DFT results

electron-induced loss of a singly charged chlorine cation from gas-phase WCl2 leaving neutral WCl and 2 free electrons by ωB97M-V//ωB97X-D3(BJ) (remark: not checked against measurements; a ground state's spin is unsure) -> thermochemical threshold at 0 K 17.54 eV
zinc-blende SiGe, C_i, an ordered alloy, charge +1, C2v symmetry, local vibrational mode: the 4th highest of 4, in a phonon gap by r2SCAN (remark: its lab check passed, but had no case like this) -> harmonic isotopic shift Δν relative to ¹²C on ¹³C labeling of the defect's C atom -8.8 cm^-1
gas-phase ligand exchange Ru(EtCp)(dmpd) + Al(CH3)3 → Ru(dmpd)(CH3) + Al(EtCp)(CH3)2, dmpd: 2,4-dimethylpentadienyl by ωB97X-D3(BJ) -> length of the reacting Ru–C bond in the first reactant 2.18 Å, Ru–C Mayer bond order in the first reactant (reacting bond) 2.23, first reactant's Hirshfeld charge on ruthenium 0.34 e, second reactant's reacting Al–C bond length 1.96 Å, Mayer's bond order for the reacting aluminum-carbon bond in the second-listed reactant 1.05, charge on the aluminum centre in the second reactant by Hirshfeld partitioning 0.59 e
surface reaction CH2NC_ads → CHNC_ads + H_ads on single-crystal Co(0001) by harmonic transition-state theory on RPBE//rev-vdW-DF2 -> base-10 logarithm of the forward reaction rate constant in s⁻¹ at 200 °C 6.1, base-10 logarithm of the forward reaction rate constant in s⁻¹ at 300 °C 7.2, base-10 logarithm of the forward reaction rate constant in s⁻¹ at 400 °C 8.0, common logarithm of the rate constant of the back reaction in s⁻¹ per site, at 300 °C and unit coverages 9.2
gas-phase dissociation Co(allyl)(CO) → Co(CO) + allyl by ωB97M-V//ωB97X-D3(BJ) (remark: not checked against measurements; spin-contaminated) -> D_0 2.65 eV
amorphous In-Ga-Zn-O (In:Ga:Zn = 1:4:1), O atom (bonded to 3 Ga at 1.84 to 1.98 Å), defect-free, quenched sample 1 by r2SCAN (remark: such values missed their lab check; a learned potential made the glass) -> ¹⁷O NMR quadrupolar coupling parameter C_Q 6.16 MHz, quadrupole asymmetry parameter η 0.31
amorphous InGaZnO4 (cooled at 270 K/ps), O atom (of a hydroxyl; neighbours Ga at 1.88 Å (which has 4 O), In at 2.24 Å (6 O), Zn at 2.25 Å (5 O); H at 1.001 Å; 1.0 Å from the defect) at interstitial H (charge +1; as a hydroxyl; nearest metals Ga at 2.3 Å, Ga at 2.7 Å, Zn at 2.7 Å, In at 2.8 Å and Zn at 3.0 Å) by HSE06 ΔSCF on r²SCAN geometries (remark: a learned potential made the glass; without the cell's charged background, about 0.2 eV higher per unit of positive charge) -> O 1s BE shift vs. mean O BE of the defect-free film 2.24 eV
TiN(111) having a complete layer of O at the next N positions with H on one O in three, as against amorphous SiO2 with 4.1 OH/nm², initial uptake of Mo(CO)6 with no inhibitor, precursor at 10 Pa by transition-state theory on optB88-vdW//r²SCAN+rVV10 (no better than guessing on published processes) (remark: r2SCAN+rVV10 missed its lab check on sticking probabilities; first steps on ideal surfaces, not a film's selectivity; one patch of a glass that a learned potential made; the slab has a lower form; this approach missed its lab check on selectivity; uptake on oxidised TiN may be too low) -> decades of uptake selectivity, oxidised TiN over SiO2, at 150 °C -5.5, decades of uptake selectivity, oxidised TiN over SiO2, at 250 °C -4.3, decades of uptake selectivity, oxidised TiN over SiO2, at 350 °C -3.5